DFT results

Crystal; Symmetry; Functional; Lowest optical phonon at the zone centre (negative if imaginary) [cm⁻¹]; Resistivity from phonons at 300 K (in the basal plane) [μΩ cm]; Resistivity from phonons at 300 K (along c) [μΩ cm]; Electron-phonon coupling constant λ; Electrons' mean free path at 300 K [nm]
TiPd2Sb; P4/mmm; DFT-PBEsol; 47.65; 33.97; 19.74; 0.300; 6.396